First-principles data

reaction Mo(PhMe)2(g) + 3 NH3(g) → Mo(s) + 11/2 C2H4(g) + 3 HCN(g) by CCSD(T) with measured sublimation enthalpies => ΔH_rxn(298 K) 5.83 eV
O at an interstitial site in a-In₂O₃, site where the 0 charge state forms a peroxide anion, each O coordinated to two In, at 2.12 and 2.20 Å for one O and 2.17 and 2.21 Å for the other by DD-PBE0 (remark: a learned potential made the glass; not checked against measurements, and a related check on crystals missed; one site in one model) => transition level (0/2-) below Ec 0.52 eV, transition level (0/2-) above Ev 2.15 eV
gas-phase ion-pair formation e⁻ + AlH2Et → AlH2⁻ + C2H5⁺ + e⁻ by r2SCAN-D4//ωB97X-D3(BJ) (remark: not checked against measurements) => thermochemical reaction threshold ΔE(0 K) 10.29 eV
the aqueous cleavage of the Si-Si bond of Si(OH)3-SiH3 (a cluster model of silicon) by F⁻, 3 further explicit waters, etchant at 1 mol/L, associative path by LC-ωPBE-D3(BJ)/SMD//B3LYP-D4 (remark: this method missed its lab check) => Gibbs free energy of the product complex relative to the separated reactants at 25 °C -69.7 kJ/mol
CaNiGe2 in Cmcm, r2SCAN structure, axes c < a < b by HSE06 + Boltzmann transport with a constant mean free path (remark: not checked against measurements) => three-axis average of the transverse orbital MR at a field-mean free path product of 100 T nm 1.8 %, three-axis average of the transverse orbital MR at a field-mean free path product of 1000 T nm 37 %, relative resistivity change from orbital motion in a longitudinal magnetic field, averaged over three axes at Bℓ = 100 T nm 0.82 %, relative resistivity change from orbital motion in a longitudinal magnetic field, averaged over three axes at Bℓ = 1000 T nm 13 %
clean Cu(111) surface, Hf(NO3)4 adsorbed on a full inhibitor layer of acetic acid (bound by AcOH → C2H3O2* + ½ H2; 6.7 per nm²), surface cell area 1.48 nm² by transition-state theory on optB88-vdW//r2SCAN+rVV10 (remark: not checked against measurements; the adsorbed precursor has a lower state, perhaps behind a barrier; with estimated vibrations) => Arrhenius activation energy for molecular desorption (250 °C) 0.67 eV, log10(k_des/s⁻¹) for molecular desorption at 150 °C 9.6, log10(k_des/s⁻¹) for molecular desorption at 250 °C 11.2, log10(k_des/s⁻¹) for molecular desorption at 350 °C 12.2
pristine TiN(100) against an amorphous SiO₂ surface carrying 4.1 OH groups per nm², initial uptake of tricarbonyl(trimethylenemethane)ruthenium after the inhibitor N,N-dimethylaniline (100 Pa; a full layer wherever it stays), P_prec = 10 Pa by transition-state theory on rev-vdW-DF2//r2SCAN+rVV10 (no better than guessing on published processes) (remark: this method missed its lab check on sticking probabilities; first steps on ideal surfaces, not a film's selectivity; one patch of a glass that a learned potential made; the limits are for a further step that takes 1 s or no time; the reference surface relaxed to a lower form; the slab has a lower form; this approach missed its lab check on selectivity) => lower bound on log₁₀(r_TiN(100)/r_SiO₂) at 150 °C 2.6, lower bound on log₁₀(r_TiN(100)/r_SiO₂) at 250 °C -0.4, lower bound on log₁₀(r_TiN(100)/r_SiO₂) at 350 °C -2.2, upper limit of the base-10 logarithm of the uptake rate on TiN(100) relative to SiO₂ at 150 °C 7.3, upper limit of the base-10 logarithm of the uptake rate on TiN(100) relative to SiO₂ at 250 °C 7.9, upper limit of the base-10 logarithm of the uptake rate on TiN(100) relative to SiO₂ at 350 °C 8.5
CaSi₂ in R3̄m, N in an interstitial position by r2SCAN + defect scattering theory (remark: not checked against measurements) => average residual resistivity per at.% over crystal directions, dilute limit 35.8 μΩ cm per at.%, residual resistivity increase per at.% of defects along [100], dilute limit 27.2 μΩ cm per at.%, residual resistivity increase per at.% of defects along [001], dilute limit 53.0 μΩ cm per at.%
interstitial H at the Σ3 (112)[1-10] symmetric tilt grain boundary in L12 Al3Sc, one solute atom per 1.64 nm² by r2SCAN (remark: not checked against measurements) => segregation energy at the most stable site, relative to an interstitial site in bulk Al₃Sc (negative = favourable) -0.74 eV
HfO₂:B (12.5 cat%) in the monoclinic P21/c phase with compensating V_O on 3.12% of sites, unstressed, disorder represented by a single Hf₂₈B₄O₆₂ quasirandom cell by HSE06 (remark: not checked against measurements) => short lattice constant of the pseudocubic cell 5.136 Å, intermediate pseudo-cubic cell parameter 5.138 Å, length of the longest pseudocubic cell edge 5.282 Å
Si, Si vacancy, M_tot = 1 μ_B at q = +1, M_tot = 0 μ_B at q = 0 by HISS (remark: the spin is unsure; a lower electronic state was found; the carrier changes its orbital on the way; may be wrong, to judge by measurements; from an extrapolated curve; such barriers missed their lab check, and real ones can be far lower) => classical barrier to electron trapping by the defect in charge state +1, from configuration-coordinate curves 0.05 eV, ΔEb for e⁻ capture (Marcus), initial charge state +1 0.03 eV, classical hole-capture energy barrier from the crossing of the configuration-coordinate curves, initial charge 0 0.01 eV, Marcus barrier for hole capture in charge state 0 0.00 eV
amorphous indium gallium zinc oxide with an atomic ratio of In:Ga:Zn = 2:1:2, O atom (bonded to 2 In, 1 Ga and 1 Zn; 2.96 Å from the defect) at interstitial H (charge -1; as a hydroxyl; nearest metals Ga at 2.3 Å, In at 2.4 Å, Zn at 2.7 Å, In at 2.7 Å and Zn at 2.8 Å) by LAK on r2SCAN geometries (remark: such values missed their lab check; a learned potential made the glass; it may ionize in a larger cell; metals trap two of the electrons, and in HSE06 such forms are almost never as stable as charge +1) => C_Q(¹⁷O) -1.69 MHz
amorphous-phase SiO₂, one Ar atom, min.-energy site, 1 cell, d(center–nearest atom) = 3.38 Å in pristine glass, min. contact d(Ar···O) = 3.40 Å by r2SCAN on r2SCAN+rVV10 geometries (remark: not checked against measurements; a learned potential made the glass) => dissolution energy (referenced to the free gas, negative if favorable) -0.08 eV
gaseous MgCp2(OMe2) by PBE0-D3(BJ) => magnitude of the dipole moment 4.76 D, energy of the highest occupied molecular orbital -5.64 eV, calculated HOMO–LUMO gap 5.18 eV, zero-point vibrational energy 652.7 kJ/mol, S°(298 K) 519 J/(mol K), strongest infrared absorption peak, harmonic wavenumber 784 cm^-1
wurtzite GaN in P63mc, interstitial Ag, in the lowest form on its migration path by r2SCAN (remark: a rival form or path lies close; not checked against measurements) => lowest principal elastic dipole moment at charge +1 and EF = Ev (positive sign: defect expands the lattice) 22.2 eV, elastic dipole P_mid (intermediate eigenvalue, positive for outward expansion of the crystal), charge +1, EF = VBM 23.7 eV, most positive principal value of the elastic dipole tensor for charge state +1, Fermi level pinned at the VBM (positive for an expansive defect) 27.3 eV
gas-phase reaction SiH3(NSi2H6) → SiH3 + NSi2H6, NSi2H6: disilylamido by CCSD(T)//PBE0-D3(BJ) (remark: not checked against measurements) => bond dissociation enthalpy (BDE) at 298 K 458.7 kJ/mol